Relaxed structures from a DFT study of these cases:
- Fe on Ga's site with added H near the interface of amorphous HfO2 on amorphous InGaZnO4
- Fe on Ga's site near the interface of amorphous HfO2 on amorphous InGaZnO4

They can include metastable forms and reference structures, such as a clean host or a free molecule. Learned potentials proposed many of the starting structures, and made any amorphous part.

A periodic cell (FeGa19HHf40In20O160Zn20, net moment 2 μB), relaxed in r2SCAN:
261
Lattice="11 0 0 0 11 0 0 0 26.3517" pbc="T T T"
O 7.902 1.075 0.062
O 6.077 8.416 0.104
In 1.737 9.335 0.254
O 4.398 5.723 0.428
O 5.219 0.089 0.462
Ga 0.877 4.36 0.709
O 3.457 8.284 0.665
In 9.566 2.156 0.914
O 10.389 5.614 0.867
Zn 5.27 2.027 0.986
O 0.216 7.978 1.136
O 7.658 9.8 1.537
Zn 6.999 7.501 1.579
O 7.201 5.435 1.674
In 4.877 9.576 1.823
In 1.898 1.063 1.912
In 9.715 9.554 1.897
O 0.756 10.312 1.871
O 0.763 2.857 1.974
O 1.86 5.393 1.976
Zn 7.297 0.6 2.119
O 3.68 2.175 2.178
Ga 9.017 5.521 2.218
In 3.66 6.616 2.199
O 8.79 7.457 2.33
O 6.634 2.412 2.368
Ga 0.679 6.795 2.495
O 9.244 3.676 2.613
O 9.269 0.881 2.704
O 5.384 7.749 2.77
O 3.232 10.486 2.795
Zn 2.978 3.801 2.868
Zn 6.221 4.2 2.868
O 2.013 7.858 3.14
O 5.873 10.845 3.444
O 4.551 4.883 3.458
O 10.483 5.935 3.641
Ga 1.682 9.656 3.592
Zn 4.269 0.967 3.696
In 0.108 3.838 3.792
Zn 8.226 2.448 3.878
O 10.327 9.274 3.962
O 1.232 0.639 4.113
O 2.007 3.998 4.549
O 7.685 5.913 4.54
In 9.131 7.571 4.548
In 10.217 0.335 4.663
In 5.811 7.1 4.72
O 3.709 6.807 4.921
Ga 6.836 10.315 4.895
O 7.277 8.58 4.998
O 6.823 3.176 5.07
O 10.088 2.653 5.159
O 8.196 0.57 5.303
O 3.791 1.754 5.384
O 2.217 9.515 5.413
In 3.647 4.787 5.545
Ga 7.265 4.739 5.901
In 2.073 0.639 6.114
Zn 5.499 2.062 6.059
Ga 3.009 8.008 6.082
O 5.638 5.536 6.318
O 6.01 10.973 6.429
O 9.827 7.512 6.535
O 0.025 10.734 6.571
O 4.739 8.405 6.788
Ga 10.537 3.049 6.914
Zn 0.35 8.773 6.868
Ga 7.792 0.862 7.152
O 1.749 7.358 7.214
O 1.025 2.062 7.433
O 8.284 4.792 7.436
O 10.981 4.766 7.397
O 3.24 4.551 7.567
Ga 9.649 6.073 7.621
Ga 4.886 10.045 7.576
Zn 5.595 6.903 7.721
O 6.453 2.115 7.76
O 9.188 2.104 7.83
O 3.227 10.816 7.769
Zn 1.654 5.607 8.005
O 8.553 10.518 8.147
In 10.507 0.355 8.591
O 7.269 7.162 8.662
O 0.651 9.369 8.817
In 7.713 3.363 8.979
Zn 1.893 2.453 9.058
O 5.841 10.29 9.161
Zn 5.26 1.409 9.302
Ga 4.128 4.605 9.258
O 4.52 6.473 9.279
In 7.695 9.057 9.276
O 10.242 6.585 9.355
Ga 2.447 10.194 9.375
O 3.803 2.773 9.527
O 1.369 0.59 9.838
O 6.047 4.487 9.992
O 3.615 8.9 9.972
O 2.358 5.46 10.086
Ga 10.955 8.234 10.063
O 6.775 1.97 10.415
O 3.957 0.334 10.504
O 9.754 0.982 10.505
In 6.323 6.549 10.55
Ga 3.144 7.188 10.527
O 8.891 3.918 10.645
O 9.342 8.927 10.647
Ga 9.566 5.639 10.796
O 1.309 2.849 10.918
Fe 5.064 9.933 10.946
O 1.401 7.869 11.149
O 6.508 8.639 11.076
In 7.981 0.602 11.398
Zn 0.377 0.586 11.528
In 3.205 1.97 11.514
H 6.081 10.897 11.533
Ga 1.665 4.506 11.633
Zn 6.671 3.412 11.746
O 8.153 6.388 11.669
O 10.935 5.192 11.931
O 4.51 6.818 11.942
O 3.485 4.002 12.093
In 9.762 3.163 12.463
In 8.61 8.415 12.583
O 4.477 9.688 12.594
O 0.291 9.968 12.599
O 7.829 2.144 12.935
Ga 4.416 5.282 12.929
Ga 1.036 8.323 12.986
O 8.168 10.481 13.119
O 10.795 1.57 13.219
O 6.145 4.577 13.176
O 2.743 1.06 13.303
Zn 5.521 8.225 13.294
O 10.399 7.474 13.417
O 2.003 6.662 13.473
O 1.222 3.922 13.586
Zn 7.76 5.805 13.743
O 7.206 7.639 13.862
O 9.375 4.571 14.006
Zn 10.224 10.725 13.957
Hf 0.217 5.69 14.147
Zn 3.33 10.322 14.092
Hf 1.464 2.128 14.456
Hf 7.459 0.967 14.694
O 1.923 8.894 14.663
O 4.238 5.51 14.762
O 5.682 2.262 15.093
O 4.687 8.273 15.134
Hf 2.995 7.135 15.261
Hf 5.67 4.237 15.415
O 0.715 0.338 15.514
O 9.009 10.891 15.473
O 8.476 2.367 15.746
O 7.34 5.215 15.696
O 6.105 10.837 15.726
O 2.914 2.626 15.838
O 1.641 5.651 15.847
O 0.144 2.824 15.92
O 10.189 6.023 15.919
O 3.393 10.724 16.011
Hf 9.191 4.277 16.217
Hf 4.534 1.267 16.529
Hf 10.07 1.184 16.604
Hf 5.812 9.014 16.68
Hf 1.337 9.759 16.698
O 7.514 8.093 16.905
O 2.408 7.887 17.101
O 10.817 8.285 17.103
O 5.387 4.277 17.343
Hf 0.596 6.431 17.446
Hf 1.784 3.381 17.462
O 10.888 4.349 17.656
O 5.06 7.385 17.794
O 10.529 10.622 17.841
O 5.867 1.471 18.035
O 8.305 4.629 17.975
Hf 6.756 6.116 18.13
Hf 9.049 8.786 18.116
O 9.353 2.004 18.313
O 3.485 2.293 18.259
O 2.296 10.296 18.316
O 2.122 5.168 18.547
O 5.142 9.898 18.47
O 1.043 1.99 18.622
O 8.002 10.44 18.569
Hf 3.564 8.512 18.983
Hf 5.233 3.22 19.154
O 8.126 7.205 19.169
Hf 9.844 3.803 19.319
O 10.598 6.14 19.314
Hf 6.327 0.247 19.73
Hf 9.68 0.442 19.651
Hf 2.57 0.861 19.674
O 5.848 5.319 19.683
O 1.675 7.792 19.658
O 9.988 8.928 19.965
O 6.864 2.52 20.158
O 4.575 1.279 20.36
Hf 1.401 5.786 20.369
O 8.648 4.805 20.545
O 0.533 0.178 20.601
O 4.286 7.603 20.615
O 3.018 9.935 20.587
O 0.45 4.049 20.719
O 9.711 2.223 20.771
O 4.183 3.84 20.786
O 8.116 0.192 20.93
Hf 9.27 6.725 20.898
Hf 0.806 9.132 21.023
O 2.285 2.011 21.377
O 5.994 9.928 21.421
Hf 4.694 5.736 21.578
Hf 7.552 3.552 21.735
O 0.18 7.042 21.739
O 7.911 7.848 21.848
Hf 0.399 2.257 21.883
O 2.57 5.956 21.976
Hf 4.197 9.238 22.237
Hf 4.142 2.345 22.318
O 6.53 5.218 22.275
Hf 7.911 9.796 22.395
O 2.094 8.706 22.586
O 10.081 9.566 22.564
O 4.045 0.234 22.832
O 6.177 2.435 22.873
O 8.976 5.67 22.862
O 5.097 7.399 23.065
O 8.737 2.908 23.249
O 4.163 4.299 23.204
Hf 1.549 6.981 23.448
O 0.62 0.829 23.452
O 0.429 3.416 23.521
Hf 7.267 6.742 23.553
O 8.531 0.132 24.015
O 7.259 8.782 24.111
O 3.274 2.128 24.291
Hf 9.704 4.439 24.343
Hf 10.413 10.426 24.375
O 3.981 9.276 24.496
O 6.136 0.326 24.564
Hf 7.334 2.01 24.576
O 0.113 6.038 24.593
O 2.969 6.354 24.694
Hf 4.139 0.249 24.864
O 5.904 5.86 24.871
O 0.635 8.643 24.888
Hf 1.214 2.072 25.006
Hf 4.011 4.36 25.172
O 8.5 6.381 25.259
Hf 4.597 7.435 25.309
O 8.238 3.638 25.585
O 5.579 3.08 25.724
Hf 7.288 10.045 25.794
O 10.814 0.808 25.926
O 10.746 3.346 25.921
Hf 10.172 7.29 25.864
O 9.315 9.263 25.902
O 2.266 3.707 26.003
O 2.399 0.396 26.113
Zn 6.853 4.845 26.229

A periodic cell (FeGa19HHf40In20O160Zn20, charge -2, net moment 2 μB), relaxed in r2SCAN:
261
Lattice="11 0 0 0 11 0 0 0 26.3517" pbc="T T T"
O 7.908 1.087 0.042
O 6.076 8.409 0.097
In 1.738 9.325 0.258
O 5.211 0.081 0.442
O 4.387 5.717 0.417
Ga 0.846 4.358 0.704
O 3.458 8.273 0.658
O 10.347 5.593 0.832
In 9.57 2.143 0.939
Zn 5.261 2.025 0.99
O 0.224 7.957 1.129
O 7.644 9.817 1.522
Zn 6.986 7.492 1.585
O 7.184 5.43 1.69
In 4.872 9.576 1.821
O 0.743 10.303 1.849
In 1.876 1.06 1.915
In 9.701 9.556 1.901
O 0.727 2.847 1.953
O 1.842 5.394 1.952
Zn 7.298 0.609 2.131
O 3.66 2.169 2.153
Ga 9.005 5.521 2.214
In 3.668 6.596 2.221
O 6.641 2.413 2.331
O 8.79 7.469 2.294
Ga 0.688 6.799 2.504
O 9.231 3.671 2.616
O 9.276 0.852 2.696
O 5.382 7.755 2.772
O 3.218 10.483 2.773
Zn 2.971 3.791 2.865
Zn 6.251 4.181 2.952
O 2.021 7.864 3.128
O 4.539 4.87 3.424
O 5.856 10.851 3.424
O 10.47 5.941 3.62
Ga 1.669 9.657 3.592
Zn 4.25 0.965 3.69
In 0.095 3.837 3.798
Zn 8.245 2.438 3.918
O 10.345 9.267 3.954
O 1.224 0.637 4.094
O 1.994 4.012 4.529
O 7.68 5.935 4.522
In 9.132 7.574 4.546
In 10.216 0.324 4.68
In 5.801 7.144 4.747
O 3.695 6.787 4.895
Ga 6.824 10.34 4.884
O 6.786 3.225 5.007
O 7.292 8.612 4.963
O 10.073 2.646 5.159
O 8.182 0.603 5.287
O 3.773 1.78 5.356
O 2.225 9.519 5.396
In 3.666 4.758 5.537
Ga 7.264 4.76 5.891
In 2.067 0.653 6.111
Zn 5.476 2.086 6.061
Ga 2.997 7.995 6.057
O 5.643 5.561 6.312
O 5.985 10.99 6.4
O 9.818 7.52 6.532
O 0.03 10.744 6.575
O 4.747 8.401 6.731
Ga 10.537 3.056 6.92
Zn 0.337 8.774 6.881
Ga 7.785 0.871 7.154
O 1.74 7.354 7.193
O 1.048 2.097 7.411
O 8.281 4.792 7.424
O 10.971 4.783 7.377
Ga 4.875 10.037 7.55
O 3.242 4.538 7.559
Ga 9.633 6.085 7.628
O 6.458 2.128 7.732
Zn 5.602 6.922 7.729
O 3.217 10.819 7.745
O 9.198 2.101 7.84
Zn 1.656 5.595 7.979
O 8.553 10.514 8.128
In 10.476 0.36 8.616
O 7.284 7.177 8.66
O 0.608 9.361 8.813
In 7.705 3.384 8.982
Zn 1.92 2.428 9.052
O 5.836 10.273 9.117
Ga 4.139 4.592 9.247
Zn 5.288 1.365 9.317
O 4.517 6.461 9.258
In 7.686 9.077 9.303
Ga 2.424 10.186 9.344
O 10.242 6.585 9.359
O 3.826 2.752 9.516
O 1.335 0.583 9.794
O 3.539 8.847 9.856
O 6.04 4.508 10.002
O 2.355 5.432 10.071
Ga 10.948 8.227 10.074
O 6.786 2.03 10.387
O 3.932 0.293 10.502
In 6.325 6.545 10.545
Ga 3.124 7.172 10.493
O 9.729 1 10.574
O 8.946 3.92 10.615
O 9.348 8.932 10.679
Ga 9.595 5.633 10.807
O 1.34 2.798 10.941
Fe 5.041 9.878 10.945
O 6.504 8.6 11.095
O 1.383 7.835 11.162
In 7.925 0.544 11.404
Zn 0.396 0.613 11.527
In 3.262 1.95 11.518
Ga 1.681 4.473 11.617
H 6.247 10.903 11.589
O 8.172 6.369 11.686
Zn 6.608 3.373 11.754
O 10.97 5.191 11.939
O 4.491 6.803 11.922
O 3.514 3.991 12.072
In 9.713 3.106 12.427
In 8.597 8.407 12.604
O 4.414 9.637 12.649
O 0.432 10.023 12.641
Ga 4.412 5.285 12.92
O 7.819 2.115 12.955
Ga 1.063 8.334 12.99
O 6.138 4.556 13.183
O 8.321 10.468 13.214
O 2.804 1.098 13.341
O 10.822 1.595 13.258
Zn 5.511 8.23 13.297
O 10.418 7.491 13.421
O 2.019 6.687 13.503
O 1.294 3.95 13.592
Zn 7.763 5.781 13.702
O 7.186 7.613 13.867
O 9.399 4.553 13.989
Zn 10.247 10.727 13.953
Hf 0.234 5.688 14.121
Zn 3.333 10.324 14.096
Hf 1.492 2.154 14.439
Hf 7.525 0.935 14.714
O 1.916 8.881 14.733
O 4.235 5.494 14.76
O 5.722 2.255 15.117
O 4.706 8.23 15.188
Hf 3.003 7.125 15.286
Hf 5.676 4.229 15.403
O 0.767 0.355 15.554
O 9.066 10.894 15.559
O 8.538 2.366 15.749
O 7.353 5.199 15.669
O 6.146 10.831 15.746
O 2.953 2.635 15.849
O 0.198 2.851 15.925
O 1.66 5.627 15.87
O 10.209 6.027 15.903
O 3.442 10.706 16.027
Hf 9.198 4.286 16.191
Hf 4.551 1.27 16.525
Hf 10.133 1.204 16.634
Hf 5.811 9.024 16.689
Hf 1.346 9.749 16.696
O 7.514 8.097 16.911
O 2.412 7.867 17.139
O 10.818 8.288 17.108
O 5.408 4.296 17.346
Hf 1.796 3.394 17.444
Hf 0.595 6.429 17.44
O 10.886 4.353 17.662
O 5.068 7.394 17.835
O 10.53 10.62 17.88
O 5.869 1.478 18.048
O 8.308 4.64 17.959
Hf 6.749 6.122 18.134
Hf 9.051 8.8 18.112
O 9.348 2.005 18.33
O 3.488 2.309 18.272
O 2.31 10.293 18.32
O 5.143 9.904 18.495
O 1.044 1.971 18.573
O 2.121 5.174 18.558
O 7.993 10.439 18.592
Hf 3.559 8.519 18.991
Hf 5.236 3.233 19.154
O 8.123 7.215 19.169
Hf 9.828 3.812 19.309
O 10.595 6.151 19.313
Hf 6.317 0.249 19.738
Hf 9.664 0.45 19.661
Hf 2.564 0.867 19.664
O 5.842 5.332 19.691
O 1.671 7.803 19.682
O 9.979 8.916 19.975
O 6.864 2.541 20.165
O 4.572 1.284 20.367
Hf 1.392 5.793 20.368
O 8.631 4.82 20.527
O 0.523 0.189 20.601
O 4.275 7.612 20.631
O 3.008 9.947 20.599
O 0.441 4.051 20.707
O 9.698 2.238 20.781
O 4.178 3.846 20.784
O 8.102 0.204 20.946
Hf 9.264 6.735 20.89
Hf 0.795 9.142 21.032
O 2.276 2.019 21.367
O 5.987 9.927 21.431
Hf 4.684 5.741 21.581
Hf 7.563 3.564 21.744
O 0.167 7.041 21.747
Hf 0.391 2.268 21.884
O 7.909 7.848 21.854
O 2.559 5.958 21.977
Hf 4.187 9.241 22.243
Hf 4.137 2.349 22.314
O 6.518 5.219 22.276
Hf 7.904 9.797 22.401
O 2.084 8.71 22.592
O 10.081 9.567 22.561
O 4.036 0.24 22.83
O 8.957 5.644 22.847
O 6.172 2.449 22.866
O 5.088 7.397 23.068
O 4.151 4.303 23.201
O 8.74 2.896 23.258
O 0.609 0.831 23.444
O 0.425 3.424 23.517
Hf 1.535 6.983 23.451
Hf 7.256 6.74 23.555
O 8.526 0.122 24.011
O 7.242 8.786 24.107
O 3.263 2.135 24.285
Hf 9.681 4.449 24.355
Hf 10.406 10.423 24.38
O 3.98 9.279 24.491
O 6.13 0.336 24.552
Hf 7.324 2.022 24.579
O 0.101 6.04 24.589
O 2.958 6.355 24.689
Hf 4.131 0.253 24.864
O 5.898 5.86 24.872
O 0.628 8.64 24.886
Hf 1.199 2.068 25.003
Hf 3.985 4.359 25.169
O 8.496 6.398 25.232
Hf 4.592 7.432 25.315
O 8.19 3.674 25.562
O 5.553 3.077 25.717
Hf 7.276 10.054 25.79
O 10.809 0.797 25.917
O 10.716 3.328 25.908
Hf 10.161 7.293 25.868
O 9.306 9.262 25.895
O 2.235 3.713 25.987
O 2.388 0.394 26.095
Zn 6.79 4.829 26.266

A periodic cell (FeGa19HHf40In20O160Zn20, charge -1, net moment 3 μB), relaxed in r2SCAN:
261
Lattice="11 0 0 0 11 0 0 0 26.3517" pbc="T T T"
O 7.895 1.078 0.06
O 6.071 8.414 0.111
In 1.736 9.331 0.255
O 4.389 5.724 0.434
O 5.212 0.086 0.455
Ga 0.865 4.365 0.709
O 3.452 8.28 0.67
In 9.553 2.163 0.918
O 10.373 5.61 0.861
Zn 5.266 2.027 0.989
O 0.212 7.975 1.135
O 7.649 9.807 1.537
Zn 6.989 7.497 1.59
O 7.188 5.431 1.693
In 4.87 9.576 1.823
In 1.883 1.064 1.909
In 9.706 9.562 1.897
O 0.748 10.31 1.862
O 0.753 2.861 1.97
O 1.851 5.4 1.967
Zn 7.296 0.607 2.121
O 3.667 2.171 2.16
Ga 9.008 5.523 2.22
In 3.661 6.608 2.223
O 8.787 7.463 2.317
O 6.637 2.414 2.353
Ga 0.675 6.798 2.496
O 9.236 3.676 2.616
O 9.272 0.874 2.698
O 5.38 7.755 2.78
O 3.222 10.488 2.785
Zn 2.965 3.792 2.859
Zn 6.235 4.189 2.926
O 2.005 7.864 3.134
O 4.536 4.863 3.447
O 5.861 10.852 3.427
O 10.473 5.937 3.633
Ga 1.671 9.661 3.589
Zn 4.258 0.971 3.688
In 0.097 3.839 3.796
Zn 8.232 2.442 3.899
O 10.327 9.278 3.957
O 1.225 0.645 4.101
O 1.994 4.01 4.533
O 7.676 5.934 4.538
In 9.127 7.576 4.545
In 10.215 0.336 4.673
In 5.801 7.139 4.748
O 3.696 6.799 4.887
Ga 6.827 10.335 4.882
O 6.795 3.213 5.028
O 7.286 8.607 4.974
O 10.075 2.654 5.158
O 8.184 0.596 5.288
O 3.784 1.786 5.357
O 2.212 9.52 5.399
In 3.648 4.779 5.532
Ga 7.255 4.756 5.898
In 2.068 0.655 6.106
Zn 5.487 2.067 6.062
Ga 2.992 7.998 6.055
O 5.632 5.558 6.309
O 5.985 10.985 6.398
O 9.818 7.51 6.526
O 0.024 10.749 6.572
O 4.742 8.4 6.728
Ga 10.546 3.046 6.918
Zn 0.336 8.771 6.869
Ga 7.789 0.865 7.15
O 1.734 7.338 7.175
O 1.07 2.108 7.389
O 8.28 4.787 7.425
O 10.972 4.773 7.376
O 3.248 4.535 7.545
Ga 4.872 10.035 7.549
Ga 9.639 6.076 7.622
O 6.468 2.121 7.731
Zn 5.589 6.92 7.729
O 3.217 10.821 7.736
O 9.205 2.091 7.834
Zn 1.657 5.589 7.99
O 8.543 10.497 8.114
In 10.463 0.332 8.614
O 7.271 7.18 8.65
O 0.602 9.346 8.8
Zn 1.922 2.412 9.045
In 7.712 3.373 8.984
O 5.831 10.282 9.113
Ga 4.141 4.583 9.242
Zn 5.291 1.359 9.324
O 4.509 6.45 9.253
In 7.679 9.074 9.305
Ga 2.423 10.187 9.34
O 10.236 6.577 9.351
O 3.831 2.744 9.502
O 1.317 0.575 9.772
O 3.537 8.839 9.83
O 6.049 4.505 9.977
O 2.343 5.426 10.05
Ga 10.946 8.219 10.068
O 6.786 2.03 10.388
O 3.909 0.286 10.495
In 6.32 6.54 10.544
Ga 3.121 7.168 10.485
O 9.717 0.972 10.555
O 8.95 3.911 10.61
O 9.344 8.92 10.668
Ga 9.592 5.628 10.804
O 1.347 2.789 10.925
Fe 5.032 9.874 10.939
O 6.495 8.6 11.08
O 1.383 7.831 11.151
In 7.922 0.544 11.416
Zn 0.387 0.612 11.516
In 3.263 1.95 11.517
Ga 1.678 4.465 11.607
H 6.241 10.914 11.591
O 8.169 6.367 11.674
Zn 6.614 3.374 11.753
O 10.968 5.181 11.93
O 4.486 6.799 11.907
O 3.519 3.996 12.042
In 9.715 3.116 12.441
In 8.609 8.406 12.606
O 4.405 9.629 12.637
O 0.427 10.018 12.627
Ga 4.405 5.285 12.916
O 7.828 2.118 12.953
Ga 1.068 8.333 12.985
O 10.831 1.596 13.238
O 6.134 4.559 13.169
O 8.33 10.464 13.213
O 2.814 1.099 13.337
Zn 5.51 8.233 13.299
O 10.423 7.484 13.408
O 2.022 6.687 13.494
O 1.301 3.948 13.578
Zn 7.759 5.78 13.701
O 7.186 7.613 13.852
O 9.401 4.56 13.986
Zn 10.261 10.731 13.956
Hf 0.241 5.686 14.121
Zn 3.336 10.323 14.097
Hf 1.498 2.152 14.44
Hf 7.53 0.938 14.72
O 1.916 8.882 14.726
O 4.235 5.497 14.752
O 5.727 2.259 15.116
O 4.708 8.234 15.183
Hf 3.004 7.13 15.283
Hf 5.673 4.231 15.406
O 0.767 0.354 15.546
O 9.072 10.901 15.558
O 7.353 5.197 15.659
O 6.149 10.833 15.746
O 8.542 2.37 15.75
O 2.957 2.639 15.844
O 0.202 2.854 15.916
O 1.66 5.631 15.864
O 10.212 6.029 15.899
O 3.443 10.708 16.025
Hf 9.196 4.292 16.194
Hf 4.555 1.271 16.524
Hf 10.138 1.211 16.639
Hf 5.811 9.026 16.693
Hf 1.344 9.749 16.698
O 7.515 8.1 16.913
O 2.411 7.869 17.135
O 10.818 8.288 17.111
O 5.409 4.301 17.348
Hf 1.797 3.395 17.442
Hf 0.596 6.428 17.439
O 10.885 4.353 17.66
O 5.066 7.396 17.836
O 10.531 10.622 17.881
O 5.869 1.479 18.049
O 8.307 4.649 17.961
Hf 6.747 6.128 18.144
Hf 9.052 8.802 18.116
O 9.35 2.011 18.333
O 3.488 2.312 18.271
O 2.31 10.29 18.321
O 5.143 9.905 18.498
O 1.045 1.965 18.562
O 2.12 5.175 18.556
O 7.995 10.443 18.597
Hf 3.56 8.518 18.993
Hf 5.233 3.233 19.154
O 8.122 7.22 19.175
Hf 9.827 3.821 19.313
O 10.596 6.147 19.316
Hf 6.316 0.25 19.74
Hf 9.661 0.456 19.663
Hf 2.563 0.868 19.662
O 5.842 5.333 19.699
O 1.673 7.801 19.682
O 9.982 8.91 19.981
O 6.86 2.539 20.166
O 4.57 1.284 20.369
Hf 1.394 5.791 20.369
O 8.634 4.826 20.541
O 0.519 0.193 20.605
O 4.277 7.614 20.637
O 3.003 9.947 20.602
O 0.446 4.047 20.708
O 9.692 2.243 20.787
O 4.18 3.846 20.789
Hf 9.266 6.746 20.894
O 8.102 0.204 20.951
Hf 0.801 9.143 21.031
O 2.277 2.018 21.368
O 5.986 9.93 21.438
Hf 4.686 5.741 21.584
Hf 7.557 3.562 21.741
O 0.172 7.042 21.75
Hf 0.391 2.265 21.881
O 7.903 7.851 21.86
O 2.561 5.955 21.981
Hf 4.186 9.24 22.244
Hf 4.135 2.348 22.315
O 6.521 5.22 22.285
Hf 7.899 9.801 22.406
O 2.084 8.709 22.597
O 10.073 9.57 22.571
O 4.034 0.239 22.836
O 6.171 2.443 22.873
O 8.964 5.661 22.865
O 5.09 7.399 23.078
O 4.154 4.303 23.208
O 8.728 2.909 23.266
Hf 1.539 6.981 23.449
O 0.611 0.833 23.452
O 0.42 3.422 23.521
Hf 7.258 6.741 23.559
O 8.523 0.132 24.022
O 7.249 8.783 24.12
O 3.265 2.133 24.292
Hf 9.689 4.447 24.354
Hf 10.405 10.43 24.38
O 3.974 9.279 24.503
O 6.128 0.331 24.56
Hf 7.32 2.018 24.581
O 0.104 6.042 24.599
O 2.961 6.354 24.698
Hf 4.13 0.253 24.865
O 5.898 5.858 24.881
O 0.626 8.647 24.892
Hf 1.204 2.076 25.005
Hf 3.999 4.363 25.174
O 8.493 6.385 25.259
Hf 4.589 7.434 25.318
O 8.223 3.645 25.598
O 5.568 3.079 25.723
Hf 7.277 10.05 25.797
O 10.805 0.814 25.928
O 10.736 3.346 25.92
Hf 10.162 7.295 25.869
O 9.307 9.267 25.906
O 2.253 3.711 26.001
O 2.388 0.396 26.108
Zn 6.828 4.839 26.253
